Nb2MoGa2 (space group P4/mbm, #127), (100) face, 10.1 Å thick film | PBEsol | surface energy per unit area: 2.6 J/m^2
CoFe (space group Pm-3m, #221), (110) face, 7.9 Å thick film | SevenNet-0 (machine-learned potential) | surface energy per unit area: 2.0 J/m^2
Y4IrAg3 (space group P4/mmm), (110) surface, 7.4 Å film | HSE06 (remark: doubtful: it includes the strain energy of another functional's geometry) | surface energy per unit area: 1.0 J/m^2
BaBi3 (space group Pm-3m), (111) surface, 11.7 Å film | r²SCAN | surface energy per unit area: 0.3 J/m^2
Rh2Cu5 (space group C2/c, #15), (110) face, 8.3 Å thick film | mBEEF (remark: doubtful: it includes the strain energy of another functional's geometry) | surface energy per unit area: 1.7 J/m^2
Ti3PdAl2 (space group Cmmm, #65), (100) face, 3.8 Å thick film | HSE06 (remark: doubtful: it includes the strain energy of another functional's geometry) | surface energy per unit area: 1.9 J/m^2
RaCd2P2 (space group P-3m1, #164), (11-20) face, 6.6 Å thick film | BEEF-vdW (remark: doubtful: it includes the strain energy of another functional's geometry) | surface energy per unit area: 0.6 J/m^2
Y3Se2 (space group R-3m, #166), (11-20) face, 7.8 Å thick film | PBEsol | surface energy per unit area: 1.0 J/m^2
FeCo2Al3 (space group P4/mmm, #123), (110) face, 6.0 Å thick film | PBEsol | surface energy per unit area: 2.4 J/m^2
MgPbS2 (space group R-3m, #166), (11-20) face, 7.8 Å thick film | PBEsol | surface energy per unit area: 0.5 J/m^2
Rb2UO4 (space group I4/mmm, #139), (100) face, 6.5 Å thick film | r²SCAN | surface energy per unit area: 0.6 J/m^2
MoPt3 (space group I4/mmm, #139), (100) face, 3.9 Å thick film | PET-MAD-S 1.6 (machine-learned potential) | surface energy per unit area: 2.2 J/m^2
Ti5CuAl4 (space group P4/mmm, #123), (101) face, 8.3 Å thick film | PET-OMat-S (machine-learned potential) | surface energy per unit area: 1.9 J/m^2
GeSi6C (space group R3m), (11-20) surface, 9.2 Å film | HSE06 (remark: doubtful: it includes the strain energy of another functional's geometry) | surface energy per unit area: 1.3 J/m^2
Ru2NiGeSi2 (space group P4/mmm, #123), (110) face, 8.4 Å thick film | BEEF-vdW (remark: doubtful: it includes the strain energy of another functional's geometry) | surface energy per unit area: 1.1 J/m^2
Fe5Co3PdNi (space group P4mm), (110) surface, 5.7 Å film | SevenNet-l3i5 (machine-learned potential) | surface energy per unit area: 2.9 J/m^2
CsLiHgF6 (space group P312, #149), (11-20) face, 8.2 Å thick film | r²SCAN (remark: doubtful: the cells may differ in a second way, such as a distortion that only some of them made, so their differences needn't come from the stated change) | surface energy per unit area: 0.2 J/m^2
Ti3Ru3Ni2Al2 (space group Amm2, #38), (010) face, 4.1 Å thick film | PET-OMat-S (machine-learned potential) | surface energy per unit area: 2.0 J/m^2
Nb2W3Mo4 (space group P-3m1), (0001) surface, 16.6 Å film | HISS+SOC (remark: doubtful: it includes the strain energy of another functional's geometry) | surface energy per unit area: 4.0 J/m^2
NbNi4Al5 (space group P4/mmm, #123), (110) face, 8.1 Å thick film | HISS+SOC (remark: doubtful: it includes the strain energy of another functional's geometry) | surface energy per unit area: 2.0 J/m^2
CsCuF3 (space group P4/mbm, #127), (101) face, 6.7 Å thick film | r2SCAN+D3(BJ) (remark: doubtful: it includes the strain energy of another functional's geometry) | surface energy per unit area: 0.5 J/m^2
Nb5Te4 (space group I4/m), (101) surface, 10.3 Å film | r²SCAN | surface energy per unit area: 1.1 J/m^2
BeCN2 (space group I-42d), (110) surface, 8.1 Å film | MACE-MPA-0+D3(BJ) (machine-learned potential) | surface energy per unit area: 0.2 J/m^2
TaMoN (space group P4/nmm, #129), (110) face, 6.5 Å thick film | HSE12s (remark: doubtful: it includes the strain energy of another functional's geometry) | surface energy per unit area: 2.7 J/m^2